formula; symmetry; case; method; remark; result
LaAuAs; P63/mmc; Si substituting for As, 1 in 8; hybrid DFT (HSE06); -; DOS near EF (about ±0.4 eV) 0.518 states/eV per atom
Ni9TaSi2; #123; -; DFT (r2SCAN); -; DOS near EF (about ±0.4 eV) 0.448 states/eV per atom
In6P2As3Sb; #10; neutral Sb_P defect, supercell size: 24 atoms; r2SCAN-L; -; DOS near EF (about ±0.4 eV) 0.457 states/eV per atom
barium silicide; #12; -; DFT (r2SCAN); doubtful: the average over energy may be far from the value at the Fermi level itself, and can even change the other way; DOS near EF (about ±0.4 eV) 0.359 states/eV per atom
NbRuIr2; P4/mmm; -; hybrid DFT (HSE06); -; DOS near EF (about ±0.4 eV) 0.489 states/eV per atom
Mo5WN6; #155; neutral V_Mo defect (site 1 of 3), supercell size: 48 atoms; hybrid DFT (HSE06); -; DOS near EF (about ±0.4 eV) 0.407 states/eV per atom
W2Cr3Sc; #8; -; hybrid DFT (HSE06); -; "DOS near EF (about ±0.4 eV) 0.614 states/eV per atom; ScCr5–ScW5 mixing energy (C2/m endmembers as reference) 30.21 meV atom⁻¹"
ordered Hf0.25Zr0.75Se0.25Te1.75; #6; S_Te defect (site 5 of 7), 1 out of 14; N12; -; DOS near EF (about ±0.4 eV) 0.282 states/eV per atom
BaPdAgSb2; Cmme; Ge substituting for Sb (4-fold site), 1 in 12; DFT (r2SCAN); -; DOS near EF (about ±0.4 eV) 0.365 states/eV per atom
MgTaNi2; P4/mmm; -; DFT-PBEsol; -; DOS near EF (about ±0.4 eV) 0.695 states/eV per atom
Al2GaHf; #139; -; hybrid DFT (HSE06); -; DOS near EF (about ±0.4 eV) 0.243 states/eV per atom
WRhPtNi; I-4m2; Cu substituting for Pt, 1 in 8; DFT (r2SCAN); -; DOS near EF (about ±0.4 eV) 0.664 states/eV per atom